First-principles data

the reactant complex of the gas-phase reaction Ru(C2H5)Cp(CO)2 + Si(OH)3(Si(OH)3) → Ru(Si(OH)3)(C2H5)(CO)2 + Si(OH)3(cyclo[CHCHCHCHCH]), singlet; second reactant: a molecular model of an oxygen vacancy, which is an Si-Si bond; surface modeled: silica; r²SCAN-D4//ωB97X-D3(BJ) (remark: not checked against measurements); H − H(separated reactants) at 298 K -34.3 kJ/mol
clean β-Si3N4(0001) surface, F atom (bonded to C, and to Si of the surface) of intact adsorbed CF4, coverage 0.67 per nm²; PBEsol ΔSCF on r²SCAN+rVV10 geometries (remark: not checked against measurements; the surface is metastable, as it has a lower form; at best metastable, as a reacted form is lower); F 1s binding energy minus that of F bonded to C in gaseous CF4 -0.37 eV